First-principles data

According to HSE06, SnSO (Imma) (remark: doubtful: the cell and its end members may not have kept one structure) has a formation energy referenced to the Fd-3m phases of SnS2 and SnO2 of 27.62 meV/atom.